DFT results

[PBEsol ΔSCF on r²SCAN+rVV10 geometries] bare RuAl(110) surface, C atom (bonded to H, C and 2 Co, and to Al of the surface) of intact adsorbed dicobalt hexacarbonyl tert-butylacetylene, θ = 1.00 nm⁻² (remark: its lab check passed, but had no case like this; partly dissociated, with a bond stretched by over 18%; at best metastable, as a reacted form is lower): E_B(C 1s) (E_F = 0, calibrated to one experimental line) = 284.16 eV